Calculated properties

With r²SCAN+rVV10, we obtain for monoclinic SrBaGe₄P₄ (#10) a mixing energy relative to SrGe₂P₂ and BaGe₂P₂ in the R3̄m structure of 3.398 meV atom⁻¹.